First-principles data

compound & space group & method & heat of formation [eV/atom] \\
\hline
Mg2BN2Cl & C2/m & r2SCAN & -1.31 \\